Simulation summary

When an isolated Pd adatom on clean wurtzite ZnO(10-10) (unreacted with the surface) is calculated with r2SCAN+rVV10 (remark: this method missed its lab check), the energy released on adsorbing a free atom from vacuum (positive if exothermic) is 2.22 eV.